First-principles data

Calculations on the reaction Al(CH3CH(CH2)CH3)3Br* → Al(CH3CH(CH2)CH3)2Br* + CH3CH(CH2)CH3* on Al-terminated γ-TiAl(110) with harmonic transition-state theory on rev-vdW-DF2 (remark: this method missed its lab check on barriers; no saddle was found on the path) yield a log10 of the rate constant of the forward reaction in s⁻¹ at 200 °C of 8.7, a log10 of the rate constant of the forward reaction in s⁻¹ at 300 °C of 9.7, a log10 of the rate constant of the forward reaction in s⁻¹ at 400 °C of 10.3 and a log10 kb (s⁻¹ per site, unit coverages) at 300 °C of 6.9.
With LAK on r²SCAN geometries, we obtain for heavily cadmium-doped InP (F-43m, 1.2×10²¹ dopant atoms/cm³ on 6.25% of the indium sites) (regular array of uncharged dopant atoms, r2SCAN+rVV10-optimized cell of the undoped host, spin-orbit effects omitted) (remark: the same calculation in HSE06 missed its lab check) a band-filling shift of the absorption edge for as many holes in the rigid bands of the dopant-free host of 0.461 eV, a hole optical mass from rigid-band filling of the pure host to the same carrier concentration of 0.575 m_e and a rigid-band unscreened plasma energy of the pristine host at equal hole density of 1.71 eV.
Calculations on the V_Ti–C complex in titanium disilicide in Fddd (C coordinated by 4 Si, vacancy formation energy included, referenced to diamond and elemental Ti) with PBEsol on rescaled r²SCAN geometries (remark: not checked against measurements) yield a solution energy E_sol excluding zero-point energy of 5.58 eV.
Calculations on an O atom (bonded to 1 In, 1 Ga and 2 Zn; 3.36 Å from the defect) at an O vacancy (charge +2; the missing O was bonded to 3 In and 1 Zn; nearest metals In at 2.4 Å, In at 2.4 Å, In at 2.5 Å, Zn at 2.5 Å and Zn at 3.2 Å) in amorphous InGaZnO_x (In/Ga/Zn molar ratio 4/1/1) with DFT-r2SCAN (remark: not checked against measurements; a learned potential made the glass; without the cell's charged background, about 0.2 eV higher per unit of positive charge; with the core hole its sign may differ) yield an initial-state O 1s core-level binding energy shift relative to the O average in the defect-free film of 0.00 eV and an initial-state oxygen 1s core-electron binding energy minus that of the same atom without the defect of 0.11 eV.
With rev-vdW-DF2, we obtain for BF adsorbed on Mo(110) precovered with 23.2 B per nm² (1.12 nm² cell) a minimum B(ads)-B(surf) bond distance of 1.91 Å, a nearest-neighbour B_ads–Mo_surf distance of 2.75 Å and a boron–fluorine bond length in the adsorbate of 1.35 Å.
Calculations on the reaction intermediate for cleavage of the Zr–O bond in Zr(OH)3-OZr(OH)3 (ZrO2 cluster model) by HF in aqueous solution (3 further explicit waters, etchant at 1 mol/L, a path on which the metal first binds the new group; at this point: with the bond whole and a new group other than water on the metal) with ωB97M-V/SMD//B3LYP-D4 yield a Wiberg bond index of the Zr–O bond to the leaving group of 0.48, an IAO net charge q(Zr) of the central atom of 1.77 e, a partial charge on the leaving oxygen from intrinsic atomic orbital analysis of -0.84 e and a new-bond Zr–F Wiberg index of 0.64.
With r²SCAN+rVV10, we obtain for ZrCl4 at the β-Si3N4(0001) surface with F and NH densities of 6.0 and 6.0 per nm² (molecular adsorption, coverage 0.67 nm⁻²) a slab deformation energy of 0.06 eV, an energy cost of distorting the adsorbate from its free geometry to its adsorbed geometry of 0.17 eV, an interaction energy (E_int) of the distorted fragments, adsorbate and surface of -0.91 eV, a non-local van der Waals contribution to the adsorption energy of -0.39 eV, a ZPE change on adsorption of 0.02 eV and a highest harmonic wavenumber of the adsorbate of 414 cm^-1.
Calculations on an O atom (bonded to 3 In at 2.00 to 2.18 Å) in amorphous InGaZnO_x (In/Ga/Zn molar ratio 10/1/1) (quenched, defect-free, sample ID 1) with HSE06 on r²SCAN geometries (remark: such values missed their lab check; a learned potential made the glass) yield a ¹⁷O quadrupole coupling constant (C_Q) of 4.04 MHz.
With r²SCAN+rVV10, we obtain for a free-standing ZrO2 slab (parent phase: monoclinic P21/c, orientation: (100), cation layers: 6) (surface substitution 3 O → 2 N, coverage 1 per 28 Å² on each side) (remark: not checked against measurements) a bond length averaged over cation layer 1 as counted from each of the two surfaces of 2.057 Å, a bond length averaged over cation layer 2 as counted from each of the two surfaces of 2.161 Å and a bond length averaged over cation layer 3 as counted from each of the two surfaces of 2.143 Å.
With PBEsol (partly with r²SCAN force constants) + T-matrix and Boltzmann transport, we obtain for a W_Al center in wurtzite aluminum nitride (q = +3, defect density 1×10²⁰ cm⁻³, without phonon-carrier scattering, orientational average) (remark: the same calculation in r2SCAN missed its lab check on dopants that give free carriers; the defect's scattering is probably a little low) a κ_lat(200 K) of 99.7 W/m·K, a κ_lat(400 K) of 68.3 W/m·K and a κ_lat(600 K) of 53.3 W/m·K.
Calculations on an Ag_i center in diamond-cubic germanium with DD-RSH-CAM yield a minimum Ag–Ge interatomic distance in charge state +1 of 2.59 Å.
Calculations on gaseous Si(allyl)F3⁻ (doublet, anion of: (allyl)trifluorosilane) with ωB97X-D3(BJ) (remark: the ion is at best metastable) yield a Hirshfeld spin on each F of 0.01.